First-principles data

At the GLLB-SC level, beryllium diphosphide (BeP$_2$) (P2$_1$/c) ((010)-plane biaxial strain: +0.5%) shows a reciprocal of the direction-averaged inverse hole effective mass of 0.450 mₑ.